First-principles data

When Ti4SnSbN2 (space group No. 187) is calculated with r²SCAN, the interband ε2 (0.5 eV) is 44, the interband ε2 (0.75 eV) is 38, the interband ε2 (1 eV) is 43, the interband ε2 (1.25 eV) is 32, the interband ε2 (1.5 eV) is 24 and the interband ε2 (2 eV) is 18.
When SrMg5In7 (space group Imm2) is calculated with r²SCAN, the permittivity at 633 nm (ε1) is -21 and the permittivity at 633 nm (ε2) is 29.
When PaSiO4F (space group No. 12) is calculated with r²SCAN, the mean Bader charge (Pa) is 3.18 e, the mean Bader charge (Si) is 3.33 e, the mean Bader charge (O) is -1.44 e and the mean Bader charge (F) is -0.73 e.
We ran r²SCAN on NbV2Pt (space group P42/mmc) and found that its mean Bader basin volume (Nb) is 14.2 Å³, its mean Bader basin volume (V) is 11.7 Å³ and its mean Bader basin volume (Pt) is 23.3 Å³.
When Ca2TaIr3 (space group P63/mmc) is calculated with r²SCAN, the resistivity times mean free path along worst axis is 20.5 ×10⁻¹⁶ Ω m².
When YBiSe3 (space group R3m) is calculated with r2SCAN+rVV10, the mean electron effective mass is 0.41 m_e.
We ran r2SCAN+rVV10 on PbSe2 (lead diselenide) (space group No. 205) and found that its elastic constant (C11) is 61.1 GPa, its elastic constant (C12) is 34.3 GPa and its elastic constant (C44) is 5.2 GPa.
We ran r²SCAN on BaAuSn intermetallic (space group No. 187) and found that its elastic constant (C11) is 90.8 GPa, its elastic constant (C12) is 42.2 GPa, its elastic constant (C13) is 36.8 GPa, its elastic constant (C33) is 33.7 GPa and its elastic constant (C44) is 21.5 GPa.
When MgPd3Au4 intermetallic (space group No. 21) is calculated with r²SCAN, the colour CIELAB (L*) is 81, the colour CIELAB (a*) is 1, the colour CIELAB (b*) is 5 and the colour CIELAB (C*) is 5.
When strontium rhodium platinum silicide (SrRhPtSi2) (space group No. 119) is calculated with r²SCAN, the calculated band gap is 0.0 eV.
We ran r2SCAN+SOC on yttrium iron iridium boride (Y2Fe3Ir2B4) (space group No. 69) and found that its magnetic anisotropy constant is 0.51 MJ/m³ and its magnetic anisotropy energy is 0.44 meV per magnetic atom.
When HoNi2B2C (space group I4/mmm) is calculated with r²SCAN, the absorption of a small sphere in water (400 to 700 nm) is 17 μm²/μm³ and the absorption of a small sphere in water (700 to 1350 nm) is 6.8 μm²/μm³.
We ran r2SCAN shifted to the HSE06 gap on magnesium tin oxide (Mg2Sn3O8) (space group No. 12) and found that its refractive index at 589 nm (perpendicular to the bc plane) is 1.81, its refractive index at 589 nm (along b) is 1.86 and its refractive index at 589 nm (along c) is 1.87.
When scandium platinum carbide (Sc6Pt2C) (space group No. 14) is calculated with r²SCAN, the volume is 19 Å³/atom.
When RbK2GeF8 (space group P2/m) is calculated with r²SCAN, the net magnetic moment is 0.0 μB/atom.
When Li2Cd3(SeO3)4 (space group No. 2) is calculated with r²SCAN, the nearest neighbours (Se–O) is 1.66 Å, the nearest neighbours (Li–O) is 1.94 Å and the nearest neighbours (Cd–O) is 2.22 Å.